Simulation summary

At the a mean-field microkinetic model on rev-vdW-DF2 (worse than guessing on published processes) level, Ir growth on Ir(111) by thermal ALD with (EtCp)Ir(chd)–O₂–NH₃ cycles (doses: 10 Pa for 2 s then 100 Pa for 10 s then 100 Pa for 10 s, with 5 s purges, chd: 1,3-cyclohexadiene) (remark: this model missed its lab check; the model has no sink for the precursor's carbon, so any that stays limits growth; no growth of Ir, with solid C favoured; that may be false, as this functional puts deposition too far uphill) shows a net Ir growth per cycle at 100 °C of 0.00 atoms/nm².